With optPBE-vdW, we obtain for neutral manganese on the molybdenum site (Mn_{Mo}) in TaNbMoMn (F-43m, #216) (32-atom supercell, referenced to the pure elements) a ΔEf of -0.20 eV.
With r2SCAN+D3(BJ)-ATM, we obtain for neutral scandium on the bromine site (Sc_{Br}) in Fr2ScTlBr6 (Fm-3m, #225) (30-atom supercell, referenced to the pure elements) a ΔEf of 6.34 eV.